{"compound": "tetragonal CuAlBr4 (copper(I) tetrabromoaluminate)", "space_group": "I-4", "method": "RPA@r²SCAN", "ΔEf [eV atom⁻¹]": -1.17}
{"compound": "tetragonal potassium azide", "system": "-3% uniaxial strain along [100]", "method": "evGW0@PBEsol", "calculated band-gap energy [eV]": 7.38}
{"compound": "CdHgSe2", "space_group": "Cm", "method": "hybrid DFT (HSE06)", "calculated band-gap energy [eV]": 0.66}
{"compound": "cubic CsK2Bi", "space_group": "Fm-3m", "method": "PET-OMAD-S (machine-learned potential)", "bulk modulus B0 [GPa]": 12}
{"compound": "Ta2O5", "space_group": "Cmmm", "system": "at 6 GPa", "method": "hybrid DFT (HSE06)", "calculated band-gap energy [eV]": 3.74, "observed": "Ta2O5 (phase not stated) at ambient pressure: band gap 4.2 eV (300 K)"}
{"compound": "monoclinic Nb10CoRh", "space_group": "C2/m", "system": "-3% biaxial strain in the (100) plane", "method": "DFT (PBEsol)", "mean atomic volume [A^3/atom]": 16.1}
{"compound": "orthorhombic K2TeS2", "space_group": "Cmc21", "system": "on the lattice of Rb2TeS2", "method": "HLE16", "calculated Eg^dir [eV]": 1.556}
{"compound": "K4IBrCl2F4", "space_group": "Amm2", "method": "r²SCAN0", "ΔH_mix relative to K2BrClF2 (I4mm) and K2IClF2 (I4mm) [meV/atom]": -3.478}